DFT results

La5Ru2(201) surface (No. 15) by r²SCAN (remark: perhaps lowered by a distortion) -> surface energy 0.8 J m-2
BeSnSb2(114) surface (No. 122) by r2SCAN+rVV10 -> surface energy 0.8 J m-2